{"formula": "Nb₂W₄PtAl", "sg": "Pm", "xc": "HSE06", "remark": "doubtful: it includes the strain energy of another functional's geometry", "energy relative to the composition-weighted average of W₆PtAl and Nb₆PtAl in their Pm-3 forms [meV per atom]": 35.60}
{"formula": "Zr₄PdAg", "sg": "P4/mmm", "case": "neutral Pd vacancy (VPd), 24-atom cell, from the pure elements", "xc": "PBEsol", "energy of formation [eV]": 2.3}
{"formula": "Ba₂Ag₄Ga₃Al", "sg": "C222", "case": "neutral Al on the Ag site (AlAg) (site 1 of 3), 30-atom cell, from the pure elements", "xc": "AM05", "remark": "doubtful: it includes the strain energy of another functional's geometry", "energy of formation [eV]": -0.4}
{"formula": "Ag₂CuAsO₄", "sg": "P1", "case": "Au replacing Ag (AuAg) (8-fold site), 1 in 10", "xc": "r2SCAN", "calculated widest gap in the density of states around EF [eV]": 0.295, "calculated occupied-unoccupied gap [eV]": 0.295}
{"formula": "Ga3AlSeTe5", "sg": "Cm", "case": "As substituting for Te (site 2 of 5), 1 in 15", "xc": "r2SCAN", "a [Å]": 13.79, "unit-cell parameter b [Å]": 4.096, "length of lattice vector c [Å]": 12.15, "mean distance between the dopant and its 3 nearest neighbours [Å]": 2.431, "relative change in volume per atom [%]": -1.806}
{"formula": "ordered Tl₈Al₀.₅Ga₀.₅", "sg": "C2/m", "xc": "HSE06", "cell volume per atom [Å^3/atom]": 29}
{"formula": "MnRu₂As", "sg": "Fm-3m", "case": "neutral Ru on the Mn site (RuMn), 32-atom cell, from the pure elements", "xc": "r2SCAN", "energy of formation [eV]": 1.9}
{"formula": "NiSn", "sg": "P6/mmm", "case": "(10-11) surface, 11.4 Å film", "xc": "LDA", "work function φ [eV]": 4.8}
{"formula": "BaAgVTe₃", "sg": "P2₁/m", "xc": "PET-OMat-S (machine-learned potential)", "formation energy per atom [eV atom⁻¹]": -0.7}
{"formula": "Mg₄CuZn (1 0 0) surface", "sg": "I422", "case": "13.1 Å film", "xc": "PET-MAD-S 1.6 (machine-learned potential)", "surface energy γ [J/m2]": 1.1}
{"formula": "LaY₄Au₅", "sg": "P4/mmm", "xc": "PET-OMat-S (machine-learned potential)", "cell volume per atom [Å^3/atom]": 24}
{"formula": "ScRhCu₂", "sg": "I4/mmm", "xc": "LDA", "lowest optical phonon frequency at Γ (imaginary shown as negative) [1/cm]": 158.0}
{"formula": "CaMg₂CdSe₄", "sg": "I4/mmm", "xc": "PBEsol", "cell volume per atom [Å^3/atom]": 22}
{"formula": "Pd₂MnTe₄", "sg": "I4₁/amd", "xc": "r2SCAN", "average DOS within approximately ±0.4 eV of the Fermi level [states/eV per atom]": 0.641, "spin polarization near EF [%]": -17.51, "highest spin magnetic moment among all atomic sites [Bohr magnetons]": 4.165}
{"formula": "RbCl₂F", "sg": "P4/mmm", "xc": "PET-MAD-S 1.6 (machine-learned potential)", "lowest optical phonon frequency at Γ (imaginary shown as negative) [1/cm]": 64.63}
{"formula": "BaMgS₂ (1 0 0) surface", "sg": "Pnma", "case": "7.1 Å film", "xc": "HSE06", "calculated Eg^dir [eV]": 2.587}
{"formula": "WFePt₂ (1 1 0) surface", "sg": "P4/mmm", "case": "5.8 Å film", "xc": "PBEsol", "work function φ [eV]": 5.0}
{"formula": "dilithium metasilicate (Li₂SiO₃)", "sg": "Cmc2₁", "case": "(1 1 0) slab, 9.3 Å film", "xc": "PBE0@PBE", "calculated band-gap energy [eV]": 6.5}
{"formula": "Li₄Ta₇Nb₅O₃₂", "sg": "P1", "xc": "AM05", "remark": "doubtful: it includes the strain energy of another functional's geometry", "energy relative to the composition-weighted average of LiNb₃O₈ and LiTa₃O₈ in their P21/c forms [meV per atom]": -0.425}
{"formula": "Ir₃Co₄", "sg": "R3m", "xc": "r2SCAN", "average DOS within approximately ±0.2 eV of the Fermi level [states/eV per atom]": 0.962, "spin polarization near EF [%]": -42.02, "highest spin magnetic moment among all atomic sites [Bohr magnetons]": 2.064}
{"formula": "MnFe₃Co", "sg": "I4mm", "case": "neutral Fe vacancy (VFe) (next to 4 Co and 4 Fe), 25-atom cell, from the pure elements", "xc": "PBEsol", "energy of formation [eV]": 2.1}
{"formula": "Ni₂SnSb", "sg": "Pmmn", "xc": "r2SCAN", "average DOS within approximately ±0.4 eV of the Fermi level [states/eV per atom]": 0.470}
{"formula": "NbWMo", "sg": "I4mm", "xc": "r²SCAN+SOC", "cell volume per atom [Å^3/atom]": 16}
{"formula": "Rb₂TiBrCl₅", "sg": "I4mm", "xc": "PET-OMat-S (machine-learned potential)", "cell volume per atom [Å^3/atom]": 31}